Calculated properties

2H β-cuprous thiocyanate | a photodiode's simulation (drift-diffusion, with HSE06's gap and AMSET on r2SCAN's bands) | η × f_3dB 0.00 GHz | photodiode quantum efficiency (QE) at 355 nm 0.00 %
rhombohedral magnesium thioaluminate (R3̄m) | a photodiode's simulation (drift-diffusion, with HSE06's gap and AMSET on r2SCAN's bands) | η × f_3dB 0.00 GHz | photodiode quantum efficiency (QE) at 430 nm 0.00 %
monoclinic strontium monoaluminate (C2) | a photodiode's simulation (drift-diffusion, with HSE06's gap and AMSET on r2SCAN's bands) | η × f_3dB 0.00 GHz | photodiode quantum efficiency (QE) at 213 nm 0.00 %